First-principles data

Task: estimate the PET-MAD-S 1.6 (machine-learned potential) result for HfTiP in P-62m.
Answer: bulk modulus B0 140 GPa

Task: estimate the HISS result for Ag7Cu in Cmmm.
Answer: cell volume per atom 17.1 Å³/atom

Q: What does GFN1-xTB (tight binding) give for Ge5C3 in P-43m?
A: The lowest optical-branch frequency at the BZ center (negative for an imaginary mode) is 113.0 cm-1.

Q: What does r2SCAN meta-GGA give for cristobalite-type germanium oxide in P4_12_12 (+2.4% shear deformation between [100] and [001])?
A: The direction-averaged hole mass mh (harmonic mean) is 2.642 m0, the strain energy per atom is 1.201 meV/atom and the stress in shear is 1.102 GPa.

Q: What does DFT (PBEsol) give for TiV2N in P4/nmm?
A: The cell volume per atom is 11.4 Å³/atom.

Task: estimate the DFT (PBEsol) result for CaTiF5 in Immm (remark: not the ground state; doubtful: it relaxed to a cell whose proportions differ from the given one's by over 8%).
Answer: E_form -3.56 eV atom⁻¹

Task: estimate the r2SCAN+rVV10 result for Ni7PdAl4 in Pm.
Answer: cell volume per atom 11.6 Å³/atom

Task: estimate the EAM (force field) result for FePt3Ni2 in P1 (P1 ordered phase).
Answer: Hill shear modulus 50.06 GPa, E_VRH 139.0 GPa, maximum zone-centre phonon frequency ω_max of the modelled cell 254.5 cm-1, energy relative to the ordered C2/m structure -1.508 meV/atom, ν (Hill average) 0.388 and polycrystalline longitudinal elastic wave velocity vl 4.069 km/s

Task: estimate the DFT (PBEsol) result for LaPtPdIn2 in P4/nmm (+1.5% shear deformation between [110] and [001]).
Answer: computed VBM–CBM gap 0.00 eV

Task: estimate the LAK result for ordered Zr0.5Ti0.5Pd in P4/mmm (biaxial ε∥ = -0.5%, (001) plane).
Answer: electronic DOS in a window of about ±0.2 eV centered on the Fermi energy 0.817 states/eV per atom, avg. Fermi velocity vF 4.094 10⁵ m/s, strain energy per atom 0.439 meV/atom and direction-averaged in-plane stress σip (positive for tension) -0.905 GPa

Q: What does DFT (PBEsol) give for Sn6SiC in P3m1?
A: The E_form is 0.49 eV atom⁻¹.

Task: estimate the HSE06 hybrid DFT result for SO2 in Ima2.
Answer: computed direct band gap 5.054 eV

Q: What does GFN1-xTB (tight binding) give for ordered Si0.5Sn0.5 in P6_3mc?
A: The cell volume per atom is 27.5 Å³/atom.

Task: estimate the DFT (PBEsol) result for Mg2Sn2PAs3 in Amm2.
Answer: cell volume per atom 26.9 Å³/atom

Task: estimate the DFT (PBEsol) result for cubic caesium lead chloride in Pm-3m (biaxial ε∥ = -2%, (001) plane).
Answer: strain energy per atom 7.066 meV/atom and direction-averaged in-plane stress σip (positive for tension) -1.495 GPa

Task: estimate the DFT-LDA result for Tl4CdHgSi2S8 in P-42m.
Answer: direction-averaged hole mass mh (harmonic mean) 0.830 m0